Simulation summary

We ran GGA-PBEsol on a neutral Mn-on-Pt antisite in Nb$_{2}$Mn$_{3}$Pt in R$\bar{3}$m (24-atom cell) and found that its mean radial displacement of the defect's first coordination shell (positive outward) is -0.042 angstrom and its largest host-atom relaxation distance is 0.057 angstrom. We ran MACE-MPA-0 (machine-learned potential) on Nb$_{7}$Mo(100) in I4/mmm (4.6 Å film) and found that its surface energy is 2.06 J m-2.